- La3Pd2Ge4 in C2/m, -1% uniaxial strain along [010]: MVS calculated electronic band gap 0.00 eV
- rock-salt cadmium telluride in Fm-3m, +1.5% biaxial strain in the (111) plane, other dimensions held: DFT-HSE06 N(E) within ~0.2 eV of EF 0.328 states/eV per atom, Fermi velocity averaged over the Fermi surface 5.040 10⁵ m/s, strain energy Es 3.024 meV atom⁻¹, average in-plane stress (σxx + σyy)/2 (tensile > 0) 1.657 GPa
- ScRh4In3 in R-3m, +6.75% shear strain between [1-100] and [0001]: DFT-PBEsol calculated electronic band gap 0.00 eV
- Y4SnBiS2 in P2/m: DFT-r2SCAN average of the 6 shortest interatomic distances from the Bi site 3.062 Å
- Fr2CuBr5 in P4/mmm: DFT-r2SCAN calculated electronic band gap 0.00 eV
- KLaZrSnO6 in I-4, -2% biaxial strain in the (110) plane: DFT-r2SCAN unit-cell parameter c 8.135 Å, ρ 6.065 g/cm³, nearest-neighbor distance averaged over all atoms 2.148 Å, shortest K–neighbor distance in the first coordination shell 2.696 Å, largest K–ligand distance in the first coordination shell 3.514 Å, out-of-plane strain ε⊥ for the (110) orientation 1.495 %
- Y2CoNi3Si4 in P-4m2: PET-OMat-S (machine-learned potential) (remark: without LO-TO splitting) maximum zone-center phonon frequency (no LO-TO splitting) 359 1/cm
- Hf2Mn in C2/m: PET-OMat-S (machine-learned potential) lowest q = 0 optical phonon frequency ν_opt (minus sign if imaginary) 71.14 1/cm
- Au6InSb in Pmm2, -1.5% uniaxial strain along [100]: PET-MAD-S 1.6 (machine-learned potential) (remark: doubtful: it relaxed to a cell whose proportions differ from the given one's by over 8%) atomic volume 19.3 Å^3/atom
- C5H10CdN4O4S2 in P2_12_12_1: CHGNet 0.3.0+D3(BJ) (machine-learned potential) atomic volume 10.9 Å^3/atom
- Al4NP2Sb in P1: PET-OMAD-S (machine-learned potential) bulk modulus 72 GPa
- K2InGaTe4 in I-4, I-4 order with 33% unlike pairs: MS-PBEl (remark: doubtful: it includes the strain energy of another functional's geometry) total energy with respect to the I-4 configuration with 100% unlike-atom pairs 0.636 meV atom⁻¹
- ordered Si0.5Sn0.5 in P6_3/mmc: WC (remark: doubtful: it includes the strain energy of another functional's geometry) energy per atom referenced to the P3m1 structure 183.7 meV atom⁻¹
- α-As2Te3 in C2/m, +3% uniaxial strain along [001]: r²SCAN+D3(BJ) (remark: doubtful) hole conductivity effective mass (directional harmonic mean) 0.450 m_0 [experiment: unstrained As2Te3 (C2/m): hole mass 0.5 m_e]
- RuB in P-6m2: SOGGA R at 589 nm 44.48 %, index of refraction n for 589 nm light 3.656, extinction coefficient k at 589 nm 2.159, index of refraction n for 193 nm light 2.372, extinction coefficient k at 193 nm 2.021
- ZrTaMo2S8 in Pmm2, +2% biaxial strain in the (010) plane: r²SCAN+rVV10 largest Zr–ligand distance in the first coordination shell 2.612 Å, out-of-plane strain ε⊥ for the (010) orientation -0.849 %